Computed values

With r²SCAN, we obtain for a CdSrF4(112) slab (I41/a, no. 88) a surface formation energy of 0.4 J/m^2.

With r²SCAN, we obtain for Ti2TaSi2 (P4/mbm) a cell volume per atom of 15 Å³ per atom.

Calculations on InSc3S6 (C2/c, no. 15) with HSE06 yield a theoretical direct band gap of 2.35 eV, a mass per unit volume of 3.35 g/cc and an energy relative to competing phases of 45 meV per atom.

Calculations on CeOBr2 (P63/mmc, no. 194) with derived from AMSET without the carriers' screening of phonons (r²SCAN's bands fitted to HSE06's, with spin-orbit coupling), and from the phonons' Boltzmann equation (r²SCAN+rVV10) yield a peak n-type ZT at 600 K with the lattice thermal conductivity scaled from 300 K of 0.0192.

With Meep, on r²SCAN, we obtain for AgCa (Cmcm, no. 63) a WGP extinction ratio at λ = 365 nm of 7.8 dB and a wire-grid pass-axis transmission (365 nm) of 50 %.

Calculations on Y2O4 (C2/m, no. 12) with Boltzmann equation in the hybrid HSE06 yield a fractional contribution of the wave-like channel to κ_ph at room temperature (BTE, HSE06 force constants) of 1.16 %, a lattice thermal conductivity anisotropy ratio κ_max/κ_min at room temperature (BTE, HSE06) of 1.18, a HSE06 lattice thermal conductivity along the least conductive direction at room temperature of 15.1 W/(m K), a mean ratio of phonon linewidth to phonon frequency at room temperature from the Boltzmann equation with HSE06 force constants of 1.23 % and an average κ_L at room temperature (HSE06, BTE) of 16.93 W/(m K).

With r²SCAN, we obtain for Lu6Mn23 (Fm-3m) a cell volume per atom of 17 Å³ per atom.

With r²SCAN, at 300 K with vibrations, we obtain for Ni2ZnSi2 (P-3m1) a r2SCAN volume at room temperature including vibrational effects of 12.62 Å³ per atom.

With Boltzmann equation in r²SCAN, we obtain for MnSbSe2Cl (C2/m, no. 12) a coherence fraction κ_C/(κ_P + κ_C) at room temperature from r2SCAN BTE calculations of 17.86 % and a r2SCAN average phonon linewidth-to-frequency ratio at room temperature of 4.7 %.

With r²SCAN, we obtain for TaNb2Mo2 (Cmcm) an incompressibility of 217 GPa.

With HSE06+D3, we obtain for GaKTe2 (I-42d, no. 122) a high-frequency dielectric constant of 6.10, a lowest zone-center optical phonon frequency of 36 cm⁻¹ and a frequency of the highest optical mode at the Γ point (LO–TO splitting included) of 250 cm⁻¹.

Calculations on Cu5O2(AsO4)2 (P-1) with r²SCAN+U with the gap of HSE06, with independent particles yield a film extinction coefficient at 248 nm of 0.60 and a refractive index n of the film at 248 nm of 2.00.

Calculations on cubic double perovskite TaCrSr2O6 with r²SCAN yield a mass per unit volume of 6.83 g/cc, an energy relative to competing phases of -63 meV per atom and a cohesive energy (E_coh) of 6.36 eV atom⁻¹.

With r²SCAN, we obtain for Sc4Se3S (Pm-3m) a cell volume per atom of 20 Å³ per atom.

With derived from Eliashberg theory (on r²SCAN's linear response, with PBEsol's spin-orbit correction), we obtain for rock salt tin antimonide a J_d (clean limit) of 25.6 MA/cm².

With r²SCAN, we obtain for InPt5P (P4/mmm, no. 123) a theoretical band-gap energy of 0.0 eV.

Calculations on Ni25Ba6S27 (Pm-3m, no. 221) with r²SCAN yield a formation energy per atom of -0.8 eV atom⁻¹.

With r²SCAN, we obtain for SnLaO (P4/nmm, no. 129) an incompressibility of 67 GPa.

With r²SCAN, we obtain for Cu4SrP3 (P4/mmm, no. 123) a cell volume per atom of 15 Å³ per atom.

Calculations on a GaCaGeH(11-20) slab (P3m1, no. 156) with r²SCAN+rVV10 yield a surface formation energy of 1.0 J/m^2.

With HSE06, we obtain for HgGd2O4 (C2/m, no. 12) (remark: without scattering by spins) a κ_L along a at room temperature (HSE06, BTE) of 5.33 W/(m K), a HSE06 phonon thermal conductivity in the b direction at room temperature from Boltzmann transport theory of 4.81 W/(m K), a component of the lattice thermal conductivity tensor along c at room temperature (DFT-HSE06, BTE) of 4.82 W/(m K), an average lattice thermal conductivity without isotope scattering at room temperature from the Boltzmann transport equation using HSE06 of 4.71 W/(m K) and a largest eigenvalue of the κ_l tensor at room temperature (HSE06 + BTE) of 5.53 W/(m K).

Calculations on a MgKAsO4(100) slab (Pna21, no. 33) with r²SCAN yield an ionisation energy of 5.5 eV.

With r²SCAN+U, we obtain for TaO2F (C2/c) a mass per unit volume of 6.62 g/cc and an energy relative to competing phases of 159 meV per atom.

Calculations on molybdenum tribromide (MoBr3) (P63/mcm, no. 193) with r²SCAN+U+rVV10 yield a highest magnetic moment on any atom of 2.25 μB, a magnetization of 0.00 T and a lowest energy among non-FM spin configurations, referenced to FM of -128 meV per magnetic atom.